First-principles data

1. W3Nb in Pm-3m: PET-MAD-S 1.6 (machine-learned potential) (remark: doubtful: the cell is unstable against strain in DFT) elastic constant C11 78.93 GPa, elastic constant C12 281.5 GPa, elastic constant C44 -54.57 GPa